Computed values

Calculations on the point defect Hf_{Si} in α-Si₃N₄ (Wyckoff position 6c, coordinated by 4 N at an average distance of 1.74 Å) with DFT-HSE06 (remark: a further charge may be stable; the carriers may be the host's own; a charge may not be stable) yield a lowest stable charge of -4 e.